Y5Nb2O12 in C2/m by r2SCAN shifted to the HSE06 gap -> linear absorption coefficient (direct transitions, 589 nm) 4.9 per μm
TlI(010) covered by CaGeN2(101) by r2SCAN+rVV10 with HSE06 band edges (remark: this method missed its lab check) -> band offset CBM(film) − CBM(substrate) 1.44 eV